formula, space group, case, theory, remark, result
pristine NiAl(110), -, "W atom (bonded to 6 F, and to Ni of the surface) of intact adsorbed WF6, 1.08 nm⁻² coverage", r²SCAN on r²SCAN+rVV10 geometries, "partly dissociated, with a bond stretched by over 18%; may be in another magnetic state; at best metastable, as a reacted form is lower", "ground-state QTAIM charge of W 2.46 e; Bader charge on core-ionised W, counting the hole's positive charge 2.08 e; change in adsorbate Bader electron population from the ground state to the core-hole state (overestimates electron transfer) 1.21"
bare W(110) slab, -, "surface W atom (bonded to 10 W, and to Cl of the adsorbate; 0.1 Å above the adsorbate-free surface's top heavy atom) beside intact adsorbed HCl, 0.88 nm⁻² coverage", r²SCAN on r²SCAN+rVV10 geometries, "at best metastable, as a reacted form is lower", "ground-state QTAIM charge of W 0.08 e; Bader charge on core-ionised W, counting the hole's positive charge -0.48 e"
2H-WSe₂, -, "oxygen–chlorine complex (O_Se–Cl_Se), 2H polytype, at the measured lattice, charge +1, atom: W with 1 O at 2.06 Å, 1 Cl at 2.49 Å and 4 Se at 2.52 Å, 2.1 Å from the defect", DFT (r2SCAN), -, W Bader charge q (ground state) 1.32 e; Δq_Bader(W) relative to the pristine bulk 0.22 e
MoSi2, I4/mmm, "W on Mo's site at the stacking fault on (110), with a shift of 1/4[1-11]", DFT (r2SCAN), -, Bader charge on W at the site closest to the fault plane 0.05 e; nearest-neighbor distance of W on the site nearest the fault plane 2.58 Å; Bader charge on W in the bulk-like region far from the fault 0.07 e; dNN(W) far from the fault 2.607 Å; relaxation volume at a bulk-like site far from the fault plane 0.1 Å³